Simulation summary

With r2SCAN+rVV10, we obtain for Li5AuSb2 [R-3m] a theoretical band gap of 0.00 eV.